HgSe₄SiTl₂ [I4̄2m] was studied in MACE-MPA-0 (machine-learned potential), where its atomic volume equals 29.5 Å³ per atom.
ordered Mg₀.₅Cd₀.₅SnP₂ [I4̄] was studied in r²SCAN, where its reciprocal of the direction-averaged inverse hole effective mass equals 0.266 mₑ, its maximum zone-centre phonon frequency ω_max of the modelled cell equals 362.8 cm⁻¹ and its mixing energy relative to CdSnP₂ and MgSnP₂ in the I4̄2d structure equals -0.684 meV atom⁻¹.
Within rVV10+SOC, AsBaMn [P4/nmm] is found to have a magnetization M of 0.62 μB per atom.
Within PBEsol+SOC, MnO₆Pd₂Pt [Cmmm] is found to have a magnetization M of 0.43 μB per atom.
Within PBEsol, Cu₂Mo₂RhRu₃ [Amm2] is found to have a density of states within about 0.2 eV of the Fermi energy of 0.707 states/eV per atom, a shear modulus (VRH average) of 121.1 GPa, a Hill-averaged Young's modulus of 317.8 GPa, a polycrystalline Poisson's ratio ν (Hill average) of 0.312, a vL (polycrystal) of 6.273 km s⁻¹ and a S-wave velocity of the polycrystalline material of 3.280 km s⁻¹.
AuLa₂LiO₂Se₂ [P4̄m2] (+2.4% biaxial strain in the (001) plane, other dimensions held) was studied in r²SCAN+D3(BJ)-ATM, where its orientationally averaged electronic relative permittivity εr,∞ equals 6.847 and its n_avg (long-wavelength limit, mean over directions) equals 2.617.
Within PBEsol, Ba₂Cu₃S₅ [Cmmm] is found to have an enthalpy of formation of -0.92 eV/atom.
Within vdW-DF-cx, Cl₄LiY [C2/m] (+2% uniaxial strain along [010]) is found to have a lowest optical phonon frequency at Γ (imaginary shown as negative) of 65.54 cm⁻¹.
Within PET-MAD-S 1.6 (machine-learned potential), CaCuGaLa [F4̄3m] (remark: without LO-TO splitting) is found to have a highest phonon wavenumber at q = 0 (without LO–TO splitting) of 173 cm⁻¹.
Within HSE06, CSiTaTi [Pmm2] is found to have an enthalpy of formation of -0.34 eV/atom.
PdNi2AgSn2 [Cmmm] (+2.4% biaxial strain in the (100) plane) was studied in HSE06, where its atomic volume equals 18.2 Å³ per atom.
Within rVV10, ordered SbSI₀.₇₅Cl₀.₂₅ [Cm] (on the lattice of Sb4Se4I3Cl) (remark: without LO-TO splitting) is found to have a highest phonon wavenumber at q = 0 (without LO–TO splitting) of 236 cm⁻¹.
Within PBEsol+D3, Ba3CdO4 [Cmmm] is found to have an enthalpy of formation of -2.35 eV/atom.
Within rev-vdW-DF2, K₂S₃SeSnTh [Pm] is found to have a calculated energy band gap of 1.36 eV.
HMgPRa [P3m1] (+0.5% biaxial strain in the (0001) plane) was studied in r²SCAN+D3(BJ) (remark: without LO-TO splitting), where its highest phonon wavenumber at q = 0 (without LO–TO splitting) equals 1032 cm⁻¹.
Within r²SCAN, Cs₃PS₃ [R3m] (+0.75% uniaxial strain along [1-100]) is found to have a lowest optical phonon frequency at Γ (imaginary shown as negative) of 39.69 cm⁻¹, an orientationally averaged electronic relative permittivity εr,∞ of 3.672 and a n_avg (long-wavelength limit, mean over directions) of 1.916.
Within LDA, ordered GaAs₀.₅Sb₀.₅ [I4̄2d] is found to have a maximum zone-centre phonon frequency ω_max of the modelled cell of 260.8 cm⁻¹.
AlGaTiZn [Pmmm] was studied in PBEsol, where its enthalpy of formation equals -0.43 eV/atom.
Ba₂KOP [P4/mmm] was studied in MACE-MPA-0 (machine-learned potential), where its C44 equals 16.89 GPa, its polycrystalline Poisson's ratio ν (Hill average) equals 0.269, its vL (polycrystal) equals 4.300 km s⁻¹, its S-wave velocity of the polycrystalline material equals 2.418 km s⁻¹ and its elastic Debye temperature θD equals 261.3 K.
Within PBEsol, AsBr₆Li₂Tl [R3̄] (remark: without LO-TO splitting) is found to have a highest phonon wavenumber at q = 0 (without LO–TO splitting) of 283 cm⁻¹.
AuMg₅ [P6̄2m] was studied in r²SCAN, where its lowest optical phonon frequency at Γ (imaginary shown as negative) equals 80.16 cm⁻¹.
COZr₂ [R3̄m] was studied in r²SCAN, where its lattice parameter a equals 3.282 angstrom, its lattice constant c equals 16.29 angstrom, its theoretical density equals 6.901 g/cm3, its mean nearest-neighbor separation equals 2.300 angstrom, its shortest Zr–neighbor distance in the first coordination shell equals 2.268 angstrom and its maximum distance from Zr to its first-shell neighbors equals 2.397 angstrom.
Within r²SCAN+rVV10, MoSe₂TaTe₂ [P3m1] (-0.8% biaxial strain in the (0001) plane) is found to have a density of states within about 0.2 eV of the Fermi energy of 0.467 states/eV per atom, an elastic strain energy of 1.851 meV atom⁻¹ and an average of the two in-plane principal stresses (tension taken as positive) of -1.503 GPa.
Within PBEsol, Zn7Se3Te4 [R3m] is found to have an electron band mass of 0.08 mₑ.